Simulation summary

## tetragonal TiRh2Pt in P4/mmm
DFT (r2SCAN) results
density of states at the Fermi energy: 0.52 per eV per atom

## monoclinic Ir6InB5 in C2/m
DFT (r2SCAN) results
density of states at the Fermi energy: 0.35 per eV per atom